First-principles data

Q: What does DD-PBE0 on HSE06 geometries give for Sb on the N site (Sb_N) in AlN (aluminum nitride) (charge +3, spin 3/2, about C3v symmetry, nucleus: N with 4 Al at 1.83 to 1.92 Å, 3.17 Å from the atom with the most spin, mean of 6 alike) (remark: the ground state is unsure; the sign means little, as η is near 1)?
A: The quadrupole coupling eQVzz/h of ¹⁴N is -0.32 MHz.